crystal, symmetry, case, functional, remark, result
Ga5InN6, "Cm, no. 8", "under uniaxial strain of +3% in the [001] direction, other dimensions fixed", PET-OMAD-S (machine-learned potential), -, "energy relative to the unstrained cell 10.65 meV/atom; uniaxial stress, positive in tension 9.288 GPa"
HfGeSiO6, "P2, no. 3", -, PBE, -, formation energy -2.57 eV/atom
ordered TiS0.5Se1.5, "P3m1, no. 156", -, LDA, -, bulk modulus 47 GPa
ordered CdSe0.5Te0.5, "P3m1, no. 156", -, PBEsol, -, volume 31.3 Å³/atom
Sc5YN6, "P2/m, no. 10", -, PBE, doubtful: it includes the strain energy of another functional's geometry, formation energy -1.88 eV/atom
ordered CdS0.5Se0.5, "P-4m2, no. 115", -1.5% (001) biaxial strain, vdW-DF-cx, -, "energy relative to the unstrained cell 1.618 meV/atom; mean in-plane stress, positive in tension -0.642 GPa"
ZrSiC2, P63mc, -, MACE-MPA-0 (machine-learned potential), -, shear modulus (Hill average) 34.42 GPa; Young's modulus (Hill average) 95.76 GPa; elastic constant C11 202.8 GPa; elastic constant C12 119.8 GPa; elastic constant C13 113.5 GPa; elastic constant C33 221.1 GPa
Cd3BeS3Se, "R3m, no. 160", -, PBEsol, -, volume 22.9 Å³/atom